Formula & Symmetry & System & measured & Functional & Calculated largest gap near E$_F$ [eV] & Calculated electronic gap between occupied and empty levels [eV] & M$_{tot}$ per cell [μB] & Highest spin moment of any atom [μB] \\
\hline
Ga$_2$Se$_3$ (gallium(III) selenide) & I4$_1$md & neutral Se antisite on the Ga site, 40-atom supercell & undoped Ga2Se3 (β, Cc): band gap 1.98 eV (300 K, indirect, optical absorption) & CAM-B3LYP & 3.929 & 3.929 & 1 & 0.394 \\